Calculated properties

crystal & symmetry & method & result \\
\hline
orthorhombic TlBF$_4$ & Pnma & DFT (r2SCAN) & electron density of states mass 1.2 m_e; effective density of conduction states at 300 K 3.5e+19 per cm³; distance to the next conduction band 0.00 eV; hole mass 4.0 m_e; hole density of states mass 6.3 m_e; effective density of valence states at 300 K 4e+20 per cm³ \\
orthorhombic FrCuMgSe$_2$ & Cmme & r2SCAN+rVV10 & electron density of states mass 0.40 m_e; effective density of conduction states at 300 K 6.3e+18 per cm³; distance to the next conduction band 0.62 eV; hole mass 1.7 m_e; hole density of states mass 3.1 m_e; effective density of valence states at 300 K 1.4e+20 per cm³ \\
monoclinic RbBaScSi$_3$O$_9$ & P2$_1$/c & DFT (r2SCAN) & electron density of states mass 0.53 m_e; effective density of conduction states at 300 K 9.7e+18 per cm³; distance to the next conduction band 0.34 eV; hole mass 13 m_e; hole density of states mass 18 m_e; effective density of valence states at 300 K 1.9e+21 per cm³ \\
CsTlMnCl4 & P21/m & r2SCAN+U+rVV10 & electron density of states mass 2.0 m_e; effective density of conduction states at 300 K 6.9e+19 per cm³; distance to the next conduction band of its spin 0.23 eV; hole mass 2.2 m_e; hole density of states mass 5.0 m_e; effective density of valence states at 300 K 2.8e+20 per cm³ \\
LaPdCrO6 & P-31c & DFT (r2SCAN) & electron density of states mass 2.5 m_e; effective density of conduction states at 300 K 1e+20 per cm³; distance to the next conduction band of its spin 0.00 eV; distance to the conduction bottom of the other spin 1.04 eV; hole mass 5.6 m_e; hole density of states mass 8.3 m_e \\
orthorhombic CsK$_4$Cl$_5$ & Immm & r2SCAN+rVV10 & electron density of states mass 0.45 m_e; effective density of conduction states at 300 K 7.5e+18 per cm³; distance to the next conduction band 0.82 eV; hole mass 1.3 m_e; hole density of states mass 5.5 m_e; effective density of valence states at 300 K 3.2e+20 per cm³ \\
(H3O)(H2)Cl·2H2O & Cc & r2SCAN+rVV10 & electron density of states mass 1.1 m_e; effective density of conduction states at 300 K 2.9e+19 per cm³; distance to the next conduction band 1.63 eV; hole mass 17 m_e; hole density of states mass 20 m_e; effective density of valence states at 300 K 2.2e+21 per cm³ \\
monoclinic Pm₂Rb₂S₆U & C2/m, no. 12 & r2SCAN+rVV10 & electron density of states mass 12 m_e; effective density of conduction states at 300 K 1e+21 per cm³; distance to the next conduction band of its spin 0.19 eV; hole density of states mass 22 m_e; effective density of valence states at 300 K 2.5e+21 per cm³; distance to the next valence band of its spin 0.00 eV \\
monoclinic Li$_4$FeCr$_3$O$_8$ & C2/m & r2SCAN+U & electron density of states mass 41 m_e; effective density of conduction states at 300 K 6.5e+21 per cm³; distance to the next conduction band of its spin 0.00 eV; hole mass 13 m_e; hole density of states mass 9.9 m_e; effective density of valence states at 300 K 7.8e+20 per cm³ \\
orthorhombic Cs$_2$Be$_3$Se$_4$ & Ibam & DFT (r2SCAN) & electron density of states mass 0.47 m_e; effective density of conduction states at 300 K 8.2e+18 per cm³; distance to the next conduction band 0.52 eV; hole mass 1.4 m_e; hole density of states mass 1.6 m_e; effective density of valence states at 300 K 4.9e+19 per cm³ \\
cubic Cs₂NaSbCl₆ & - & r2SCAN+rVV10 & electron density of states mass 1.6 m_e; effective density of conduction states at 300 K 5.2e+19 per cm³; distance to the next conduction band 0.71 eV; hole mass 2.5 m_e; hole density of states mass 8.4 m_e; effective density of valence states at 300 K 6.1e+20 per cm³ \\
orthorhombic MnVSb$_2$O$_8$ & Cmmm & r2SCAN+U & electron density of states mass 6.1 m_e; effective density of conduction states at 300 K 3.8e+20 per cm³; distance to the next conduction band of its spin 0.79 eV; hole mass 8.3 m_e; hole density of states mass 7.3 m_e; effective density of valence states at 300 K 5e+20 per cm³ \\
monoclinic BaAlNbO$_5$ & C2/c & DFT (r2SCAN) & electron density of states mass 5.9 m_e; effective density of conduction states at 300 K 3.6e+20 per cm³; distance to the next conduction band 0.02 eV; hole mass 2.4 m_e; hole density of states mass 4.4 m_e; effective density of valence states at 300 K 2.4e+20 per cm³ \\
BaCuScSeS2 & Cmcm & DFT (r2SCAN) & electron density of states mass 0.95 m_e; effective density of conduction states at 300 K 2.3e+19 per cm³; distance to the next conduction band 0.26 eV; hole mass 0.75 m_e; hole density of states mass 0.94 m_e; effective density of valence states at 300 K 2.3e+19 per cm³ \\
MgGaO(BO3) & Pnma & DFT (r2SCAN) & electron density of states mass 0.43 m_e; effective density of conduction states at 300 K 7.1e+18 per cm³; distance to the next conduction band 1.38 eV; hole mass 2.5 m_e; hole density of states mass 5.3 m_e; effective density of valence states at 300 K 3.1e+20 per cm³ \\
C16H28CuN4O14 & P-1 & r2SCAN+rVV10 & electron density of states mass 11 m_e; effective density of conduction states at 300 K 9.1e+20 per cm³; distance to the next conduction band of its spin 0.94 eV; distance to the conduction bottom of the other spin 0.96 eV; hole mass 8.6 m_e; hole density of states mass 6.3 m_e \\